{"compound": "β-InSe", "space_group": "P63/mmc", "method": "hybrid DFT (HSE06)", "density-of-states mass of the holes in HSE06 [mₑ]": 0.62, "complexity factor of the holes in HSE06": 2.7, "hole mass in HSE06, in the lightest direction [mₑ]": 0.12, "hole mass in HSE06, in the heaviest direction [mₑ]": 1.51, "least vertical distance from the holes' band to the next, near its edge, in HSE06 [eV]": 1.00, "assured complexity factor of the holes in HSE06": 2.7}
{"compound": "double perovskite Nd2MgTiO6", "method": "r2SCAN+rVV10", "shear modulus [GPa]": 94, "Young's modulus [GPa]": 239}
{"compound": "BaHfInP3", "space_group": "Cmcm", "method": "DFT (r2SCAN)", "formation energy [eV/atom]": -0.9}
{"compound": "Mg2MnAu3Sb3", "space_group": "P2_1/c, no. 14", "method": "DFT (r2SCAN)", "largest atomic moment [μB]": 4.33, "magnetisation [T]": 0.00, "size of the spin polarisation at Fermi level [%]": 0.00, "lead of parallel spins over the best other order [meV per magnetic atom]": -12}
{"compound": "Ti4ZnSi2B4", "space_group": "Cmmm, no. 65", "method": "DFT (r2SCAN)", "logarithmic mean energy of the phonons that couple [meV]": 29.2, "product of λ and the phonons' mean square energy in r2SCAN [meV²]": 506}
{"compound": "Ca3Zr4TaN8", "space_group": "R-3m, no. 166", "method": "DFT (r2SCAN)", "shear modulus [GPa]": 155, "Young's modulus [GPa]": 373}
{"compound": "CaMgSnO4", "space_group": "P2_1/c, no. 14", "system": "wavelength: 193, thickness: 2000, diameter: 80, bias: 5, gap: HSE06, bands: semilocal", "method": "HSE06, with r2SCAN's spin-orbit correction", "theoretical band gap in the photodiode [eV]": 4.51}
{"compound": "zinc-blende ZnS", "method": "r2SCAN+rVV10", "bulk modulus [GPa]": 81, "observed": "bulk modulus 77.6 GPa (zincblende)"}
{"compound": "HfReSi", "space_group": "P-62m, no. 189", "method": "DFT (r2SCAN)", "formation energy [eV/atom]": -0.8}
{"compound": "NaSnF3", "space_group": "Pnma, no. 62", "method": "hybrid DFT (HSE06)", "theoretical band gap [eV]": 4.7}
{"compound": "InAl7N8", "space_group": "Cm", "method": "r2SCANh", "theoretical band gap with spin-orbit coupling [eV]": 4.54, "density [g/cm³]": 3.95, "energy above competing phases [meV/atom]": 46}
{"compound": "TlYO3", "space_group": "P-3c1", "method": "hybrid DFT (HSE06)", "theoretical least direct gap [eV]": 2.42}
{"compound": "LaAlN2", "space_group": "P212121", "method": "DFT (PBEsol)", "volume [Å³/atom]": 14}
{"compound": "Ca4Tm9H4O8F15", "space_group": "P6_3mc, no. 186", "method": "DFT (r2SCAN)", "bulk modulus [GPa]": 126}
{"compound": "SnGeTe2", "space_group": "R3m, no. 160", "system": "temperature: 300", "method": "r2SCAN+rVV10", "lattice thermal conductivity in its best direction at 300 K by the Boltzmann equation in r2SCAN [W/(m K)]": 2.01, "mean lattice thermal conductivity with one isotope of each element at 300 K by the Boltzmann equation in r2SCAN [W/(m K)]": 1.83, "share of the heat-carrying phonons' scattering that is by four-phonon collisions at 300 K by the Boltzmann equation in r2SCAN [%]": 17.1, "free path beyond which half of the heat is carried at 300 K by the Boltzmann equation in r2SCAN [nm]": 7.3, "lattice thermal conductivity along a at 300 K by the Boltzmann equation in r2SCAN [W/(m K)]": 2.01, "lattice thermal conductivity along b at 300 K by the Boltzmann equation in r2SCAN [W/(m K)]": 2.01}
{"compound": "Sc3C2O", "space_group": "P-3m1, no. 164", "method": "DFT (r2SCAN)", "formation energy [eV/atom]": -1.5}
{"compound": "CrSbSe4", "space_group": "C2/m, no. 12", "method": "r2SCAN+rVV10", "density [g/cm³]": 5.65, "energy above competing phases [meV/atom]": 20, "cohesive energy [eV/atom]": 3.35, "states at Fermi level [per eV per atom]": 0.20}
{"compound": "GeSi", "space_group": "P-3m1, no. 164", "method": "hybrid DFT (HSE06)", "theoretical band gap [eV]": 0.7, "observed": "Si0.5Ge0.5 (alloy, amorphous): optical gap 1.43 eV (film, hydrogenated a-Si,Ge:H, about 50 at.% Ge, magnetron sputtered, Tauc plot)"}
{"compound": "CsNaSn2Sb2", "space_group": "R3m", "method": "perturbation theory (r2SCAN)", "electronic permittivity, as AMSET was given it": 10.7}
{"compound": "SiPF7", "space_group": "Pmn21", "system": "(012) surface", "method": "r2SCAN+rVV10", "surface energy [J/m2]": 0.1}
{"compound": "Sr3SnI2", "space_group": "C2/c, no. 15", "method": "r2SCAN's bands fitted to HSE06's (with spin-orbit coupling)", "band gap of the bands used, in HSE06 with spin-orbit coupling [eV]": 0.67}
{"compound": "CaY3BiSe3", "space_group": "Pm-3m, no. 221", "method": "r2SCAN+rVV10", "density [g/cm³]": 5.96, "energy above competing phases [meV/atom]": 55, "cohesive energy [eV/atom]": 5.07, "states at Fermi level [per eV per atom]": 0.34}
{"compound": "Ba3MoN3", "space_group": "P6_3/m, no. 176", "method": "DFT (r2SCAN)", "magnetic moment [μB/atom]": 0.0}
{"compound": "CaPrCo4P4", "space_group": "P4/mmm, no. 123", "system": "(001) facet", "method": "DFT (r2SCAN)", "surface energy [J/m2]": 1.1}